Calculated properties

DFT-r2SCAN run on Bi8In3Nb4MoO28 (P1, no. 1) finished: computed band gap = 0.68 eV
r2SCAN+rVV10 run on La2RhSi (R3m, no. 160) finished: K0 = 34 GPa
DFT-r2SCAN run on Zn2SnO4 (Pnma, no. 62) finished: formation enthalpy = -1.53 eV/atom
DFT-r2SCAN run on Mg2Rh3Sb (P-3m1, no. 164) finished: elongation of the equilibrium crystal shape = 1, flatness of the minimum-surface-energy crystal shape = 1.012, percentage of total facet area from the dominant form in the equilibrium morphology = 48 %, average surface energy of the equilibrium crystal shape = 1.38 J/m², formation energy of a 5 nm nanoparticle = -0.466 eV/atom, sphericity of the Wulff shape = 0.92
r2SCAN+rVV10 run on Lu2SI2 (P-3m1, no. 164) finished: total magnetic moment per atom = 0.00 μB per atom
r2SCANh run on Ba8Sr7CaTi16O48 (I4mm, no. 107) finished: computed band gap with SOC = 3.12 eV, density ρ = 5.52 g/cc, formation energy ΔEcp relative to the most competing phases = 15 meV atom⁻¹
DFT-r2SCAN run on Rb3SnO3(NH2) (P-1, no. 2) finished: density ρ = 4.05 g/cc, formation energy ΔEcp relative to the most competing phases = 47 meV atom⁻¹, cohesive energy = 3.54 eV/atom
DFT-r2SCAN run on PrIr2Zn4 (110) (P42/mnm, no. 136) finished: r2SCAN-calculated energy of nondissociative adsorption of H2 = -0.08 eV
r2SCAN+rVV10 run on Bi7MoSb24S48 (Cm) (remark: the magnetic order is undecided) finished: maximum atomic magnetic moment μ_max = 1.86 μB, saturation magnetization = 0.02 T, magnetic energy difference ΔE = E_other − EFM (lowest-energy other order) = 0.0 meV per magnetic atom
DFT-r2SCAN run on U2Pt2Cd (P4/mbm, no. 127) finished: G-modulus = 37 GPa, modulus of elasticity = 101 GPa
r2SCAN+rVV10 run on Cd5Ga2Se8 (I-4m2) finished: minimum anti-site pair energy = 0.18 eV
DFT-r2SCAN run on SrGa2Se4 (Cccm, no. 66) finished: mean atomic volume = 27.2 Å^3/atom
the study of adsorption in HSE06+D4 (starting from r2SCAN's structures) run on Hf2CoGe2 (010) (C2/m, no. 12) finished: energy of adsorption of oxygen from D4-corrected HSE06 = -3.491 eV
r2SCAN+rVV10 run on Hg2TeS (310) (Cm, no. 8) (remark: perhaps lowered by a distortion) finished: surface formation energy = 0.35 J/m²
DFT-r2SCAN run on Na4USe5 (I4/m, no. 87) finished: density ρ = 4.77 g/cc, formation energy ΔEcp relative to the most competing phases = 54 meV atom⁻¹, cohesive energy = 3.55 eV/atom
DFT-HSE06 run on Cs2PbO2 (P-1, no. 2) finished: computed smallest valence-to-conduction band separation at the same k-point = 2.70 eV, computed band gap with SOC = 2.69 eV
DFT-r2SCAN run on MnCuAs (Pnma, no. 62), point defect Cu_i (remark: may include the filling of a band) finished: Cu binding energy (one added atom) = -2.04 eV
DFT-HSE06 run on Li2C2 (Immm, no. 71) finished: computed smallest valence-to-conduction band separation at the same k-point = 4.68 eV
HSE06 with spin-orbit coupling where it matters, at 300 K run on TaSb3O7 (P21, no. 4) finished: electron density-of-states effective mass (HSE06) = 0.79 mₑ
DFT-r2SCAN run on Cu2MnIn (Fm-3m) finished: density ρ = 8.39 g/cc, formation energy ΔEcp relative to the most competing phases = 25 meV atom⁻¹, cohesive energy = 3.41 eV/atom, D(EF) = 0.34 per eV per atom [expt.: density = 8.24 g/cm³ (Heusler)]
DFT-r2SCAN run on YHf2N3 (10-12) (P-3m1, no. 164) finished: r2SCAN-calculated energy of nondissociative adsorption of H2O = -0.71 eV
DFT-r2SCAN run on Ti3H2 (Immm, no. 71) finished: mean atomic volume = 11.4 Å^3/atom
r2SCAN+rVV10 run on La2AlSb4 (P-4m2, no. 115) finished: K0 = 60 GPa
DFT-r2SCAN run on CaHf3N4 (P63/mmc), (0001) surface finished: surface formation energy = 1.60 J/m²
the study of adsorption in HSE06 (starting from r2SCAN's structures) run on chalcopyrite CuAlS2 (110) finished: H adsorption energy (HSE06) = 0.89 eV
DFT-HSE06 run on La2MgTiO6 (P21/c) finished: computed band gap = 4.94 eV
HSE06 with spin-orbit coupling where it matters, averaged at 300 K, over all directions run on Cu2CdSnTe2S2 (C2, no. 5), carriers: holes finished: ⟨mh*⟩ (HSE06) = 0.73 mₑ
r2SCAN+rVV10 run on BaVN2 (010) (Cmce, no. 64) finished: surface formation energy = 0.69 J/m²
DFT-HSE06 run on WO3 (P21/c, no. 14) finished: computed band gap = 3.11 eV [expt.: WO3 (γ, monoclinic I): band gap = 2.6 eV (298 K)]
r2SCANh run on La7Cu16NiO32 (P1) (remark: the magnetic order is undecided) finished: maximum atomic magnetic moment μ_max = 1.65 μB, saturation magnetization = 0.09 T, magnetic energy difference ΔE = E_other − EFM (lowest-energy other order) = -9 meV per magnetic atom
r2SCAN+rVV10 run on SrInBi (P4/nmm, no. 129) finished: formation enthalpy = -0.58 eV/atom
DFT-r2SCAN run on Ti4NH3 (R-3m, no. 166) finished: formation enthalpy = -0.79 eV/atom